DFT results

| Formula | Symmetry | Method | Result |
|---|---|---|---|
| Pt6GaSn | P4/mmm | DFT-r2SCAN | elastic constant (C11) 316 GPa; elastic constant (C12) 191 GPa; elastic constant (C13) 186 GPa; elastic constant (C33) 316 GPa; elastic constant (C44) 83.2 GPa; elastic constant (C66) 84.4 GPa |
| SrCa2NpN4 | Imma | DFT-r2SCAN | nearest neighbours (Np–N) 1.99 Å; nearest neighbours (Ca–N) 2.48 Å; nearest neighbours (Sr–N) 2.56 Å |
| Zr2Ti4Ga3C3 | C2/c | DFT-r2SCAN | mean Bader charge (Zr) 1.66 e; mean Bader charge (Ti) 1.50 e; mean Bader charge (Ga) -1.01 e; mean Bader charge (C) -2.09 e |
| SmZrF7 | P2_1 | r²SCAN shifted to the HSE06 gap | refractive index at long wavelengths 1.47; electronic permittivity 2.17; refractive index at 589 nm 1.48; birefringence at long wavelengths 0.013; birefringence at 589 nm 0.014; Abbe number 81 |
| Rb2VSeS2 | C2/m | r²SCAN+rVV10 | energy above hull 3 meV/atom; cohesive energy 3.93 eV/atom; density 3.31 g/cm³ |
| LaZnGa | P63/mmc | DFT-r2SCAN | resistivity times mean free path along worst axis 38.9 ×10⁻¹⁶ Ω m² |
| EuAl2Se2S2 | Cccm | r²SCAN+rVV10 | magnetisation 0.48 T |
| Tl2HfSnS5 | Cmc2_1 | r²SCAN+rVV10 | formation energy -0.90 eV per atom |